DFT results

## SiO2/4H-SiC stack with (0001) and (000-1) interfaces, C atom (bonded to 4 Si at 1.87 to 2.01 Å; 2.9 Å from the defect's centre; 1.5 Å into the 4H-SiC from the interface at the Si face (0001) of 4H-SiC) at a C vacancy (charge 0; 3.8 Å into the 4H-SiC from the interface at the Si face (0001) of 4H-SiC) in a stack
PBEsol ΔSCF on HSE06 geometries results
remark: atoms' shifts narrowly missed their lab check; one small model of the interface
C 1s XPS peak shift toward higher binding energy relative to the mean line inside defect-free 4H-SiC: 0.32 eV
C 1s initial-state shift with respect to the average binding energy in the interior of the 4H-SiC without the defect: 0.48 eV
core-hole relaxation contribution to the C 1s chemical shift vs. the defect-free 4H-SiC interior average: -0.16 eV

## gas-phase reaction Ti(OH)3Br + H2O → Ti(OH)4 + HBr
ωB97M-V//ωB97X-D3(BJ) results
Eckart κ(T) for the highest transition state at T = 100 °C: 1
Eckart κ(T) for the highest transition state at T = 200 °C: 1
Eckart κ(T) for the highest transition state at T = 300 °C: 1
Eckart κ(T) for the highest transition state at T = 400 °C: 1

## m-ZrO2, Ge_Zr–Mg_Zr pair, charge -1, spin 1/2, about C1 symmetry, nucleus: Zr with 7 O at 2.01 to 2.33 Å, 2.16 Å from the atom with the most spin
r2SCAN on HSE06 geometries results
remark: this charge is never the stable one; the isotropic part is numerically unsure by about 3 MHz; the isotropic part lacks core polarization; in a test radical the isotropic part was over 25% off the all-electron value
isotropic component of the ⁹¹Zr hyperfine tensor: 11.4 MHz

## NiAl (Pm-3m), randomly placed W atoms on Al sites, 6.1 per 100 lattice sites, or 12% of the Al sites, atoms at rest, averaged over directions
PBEsol + Kubo-Greenwood results
residual resistivity ρ0: 86.1 μΩ cm
ρ_res/c (c = defect concentration): 14 μΩ cm per % of sites

## rock-salt PbSe (Fm-3m), Au_Pb defect
hybrid DFT (HSE06) results
closest gold–selenium distance, charge state -1: 2.45 Å
Δr(Au) from the lattice site, q = -1: 1.44 Å

## wurtzite AlN (P6_3mc), S_N–Zr_Al pair, in its lowest form at each charge
hybrid DFT (HSE06) results
remark: not checked against measurements
ε(+/0) − Ev: 4.35 eV
pressure derivative of the (+1/0) level position above the valence-band maximum: 5 meV/GPa
d(EC − ET)/dp, +1/0 level: 39 meV/GPa

## isolated Au adatom at the B-type step (triangular microfacet) on Zn(0001)
transition-state theory on r2SCAN+rVV10 results
remark: this method missed its lab check on barriers; the adatom is metastable, as it's lower once it enters or rearranges the surface; the prefactor is assumed, and may be tenfold off; only a scale, as the barrier is under 3 kT
step-edge exchange rate per path for adatom descent at 25 °C: 4.2e+11 s⁻¹
step-edge exchange rate per path for adatom descent at 100 °C: 5.2e+11 s⁻¹
step-edge exchange rate per path for adatom descent at 250 °C: 6.8e+11 s⁻¹
step-edge exchange rate per path for adatom descent at 400 °C: 7.8e+11 s⁻¹

## HfO2 (Pca21), Si on Hf's site next to Ti on Hf's site, charge +1, spin 1/2, about C1 symmetry, nucleus: Hf with 7 O at 2.08 to 2.25 Å, 3.64 Å from the atom with the most spin
hybrid DFT (HSE06) results
remark: a lower, rearranged state exists; the electron may be partly the host's own
spin density integrated over the atom's Voronoi cell: -0.001 electrons
d-projected spin magnetization within the atom's PAW sphere: -0.001 electrons

## reaction Ru(dmbd)(CO)3* + O* → Ru(CH3C(CH2)C(CH2)CH2)(CO)3* + OH* on Ru(10-15) precovered with 5.9 O per nm², 1.69 nm² cell, dmbd: 2,3-dimethylbutadiene
harmonic transition-state theory on rev-vdW-DF2 results
remark: this method missed its lab check on clean surfaces' barriers; the search may have missed a lower arrangement of the layer; may be too fast, as any rise to the separated fragments isn't counted
common logarithm of the rate constant of the forward reaction in s⁻¹ per site, at 200 °C and unit coverages: -2.1
common logarithm of the rate constant of the forward reaction in s⁻¹ per site, at 300 °C and unit coverages: 0.5
common logarithm of the rate constant of the forward reaction in s⁻¹ per site, at 400 °C and unit coverages: 2.3

## Si0.5Ge0.5(100)-(2×1):Cl with one Cl per dimer atom, surface Ge atom (bonded to Cl and Si, and to F and N of the adsorbate; 1.2 Å below the adsorbate-free surface's top heavy atom) beside reacted NF3 (split into FN (on Ge and Si), F (on Si) and F (on Ge)), coverage 0.82 per nm²
r2SCAN ΔSCF on r2SCAN+rVV10 geometries results
remark: one random arrangement of the alloy; a 3p hole stands in for the 3d one; other products may be lower
binding energy Eb of the germanium 3d5/2 level with respect to the vacuum level of the surface without adsorbates (calibrated to one measured line): 36.75 eV
binding energy offset of the germanium 3d5/2 photoemission peak from the substrate's own peak: 1.76 eV
initial-state contribution to the substrate-referenced germanium 3d5/2 binding-energy shift: 1.02 eV
final-state contribution to the Ge 3d5/2 core-level shift relative to the substrate peak: 0.74 eV

## Si on Hf's site near the interface of HfO2 on Si(001), 6.2 Å into the amorphous HfO2 from interface 2, the lower (001) face of Si against HfO2, at a site bonded to 6 O
hybrid DFT (HSE06) results
remark: one site in one model
net spin polarization N↑ − N↓ in charge state 0: 0.00 μB
shortest bond distance from the Si atom, to a neighbouring O, charge state 0: 1.633 Å
IAO charge on the silicon atom (q = 0): 1.71 e

## an O vacancy with added N near the interface of amorphous HfO2 on monolayer MoS2, 1.1 Å into the amorphous HfO2 from interface 1
TASK results
remark: one site in one model; a metastable level in HSE06; the same calculation in HSE06 missed its lab check
+2/+1 transition energy above the valence-band top of single-layer MoS2: 0.26 eV